GeSi2C2Sn (Cm, monoclinic), (010) surface plane, 5.2 Å thick layer by DFT-PBEsol => DOS within ~0.2 eV of EF 0.414 states/eV per atom
HfO2 (Pca21) by HSE06@PBE => calculated minimum direct band gap 6.476 eV [experiment: HfO2 (phase not stated): smallest direct gap 5.9 eV]